Simulation summary

Crystal; System; Functional; Remark; Result
amorphous In-Ga oxide (In:Ga = 1:5); Ga atom (bonded to 4 O at 1.80 to 1.88 Å) (the higher in coupling of 2 such), defect-free, quenched sample 4; HSE06 on r²SCAN geometries; "such values missed their lab check; a learned potential made the glass"; nuclear quadrupole coupling constant C_Q of ⁷¹Ga 25.7 MHz
amorphous In-Ga oxide (In:Ga = 1:2); "Ga atom (bonded to 4 O; to 5 O without the defect; 2.52 Å from the defect) at an O vacancy (charge +2; the missing O was bonded to 1 In and 2 Ga; nearest metals Ga at 2.4 Å, In at 2.5 Å, Ga at 2.5 Å, In at 3.1 Å and Ga at 3.6 Å)"; r2SCAN; "such values missed their lab check; a learned potential made the glass; includes a lasting rearrangement of the glass; the sign means little, as η is near 1"; "nuclear quadrupole coupling constant C_Q of ⁷¹Ga 13.7 MHz; asymmetry parameter η of the electric field gradient tensor 0.94"
Ga2O3 with an amorphous structure; "Ga atom (bonded to 4 O; 2.66 Å from the defect) at an O vacancy holding one H (charge +1; as H on metal; the missing O was bonded to 3 Ga; nearest metals Ga at 1.9 Å, Ga at 2.2 Å, Ga at 2.6 Å, Ga at 2.7 Å and Ga at 2.9 Å)"; r2SCAN; "such values missed their lab check; a learned potential made the glass"; "nuclear quadrupole coupling constant C_Q of ⁷¹Ga 9.4 MHz; asymmetry parameter η of the electric field gradient tensor 0.45"
amorphous Ga-Zn oxide (Ga:Zn = 5:1); "Ga atom (bonded to 4 O; 3.18 Å from the defect) at interstitial H (charge +1; as a hydroxyl; nearest metals Ga at 2.4 Å, Zn at 2.5 Å, Ga at 3.0 Å, Ga at 3.1 Å and Ga at 3.2 Å)"; r2SCAN; "such values missed their lab check; a learned potential made the glass"; "nuclear quadrupole coupling constant C_Q of ⁷¹Ga 22.2 MHz; asymmetry parameter η of the electric field gradient tensor 0.36"
amorphous Ga-Zn-O with Ga:Zn = 2:1; Ga atom (bonded to 4 O at 1.81 to 1.86 Å), quenched sample no. 7, free of defects; r2SCAN; "such values missed their lab check; a learned potential made the glass; the sign means little, as η is near 1"; "nuclear quadrupole coupling constant C_Q of ⁷¹Ga 10.5 MHz; asymmetry parameter η of the electric field gradient tensor 1"
amorphous In-Ga-Zn-O (In:Ga:Zn = 1:4:1); "Ga atom (bonded to 4 O; to 5 O without the defect; 2.07 Å from the defect) at an O vacancy (charge +2; the missing O was bonded to 1 In and 2 Ga; nearest metals Ga at 2.1 Å, In at 2.1 Å, Ga at 2.6 Å, Ga at 3.0 Å and In at 3.5 Å)"; LAK on r²SCAN geometries; "such values missed their lab check; a learned potential made the glass"; nuclear quadrupole coupling constant C_Q of ⁷¹Ga -19.4 MHz